Si-I, pair made of a tin substitutional and a nitrogen interstitial (Sn_Si–N_i), q = +1, point group Cs
functional: DFT (r2SCAN)
remark: the structure may be metastable in r2SCAN
average distance between the defect N and its 3 neighbouring Si atoms in a supercell of 64 lattice sites sampled at a single k-point: 1.737 angstrom
net spin magnetic moment: 0 Bohr magnetons